{"formula": "initially bare Si(111), with adatoms and rest atoms (2×2), after adsorbing 1.3 H per nm²", "case": "removal of one surface atom as SiH2(g), 1.53 nm² cell", "xc": "RPBE//r²SCAN+rVV10", "remark": "not checked against measurements; an upper bound", "lowest-energy removal cost among the sites examined, any ligands taken off the surface [eV]": 4.71}